Q: What does ωB97X-D3(BJ) give for gaseous Pd(OH)(hfac) (name: (hexafluoroacetylacetonato)(hydroxo)palladium)?
A: The charge on the Pd atom from Hirshfeld population analysis (HPA) is 0.72 e, the Hirshfeld charge on the OH ligand is -0.32 e and the hfac ligand Hirshfeld charge is -0.40 e.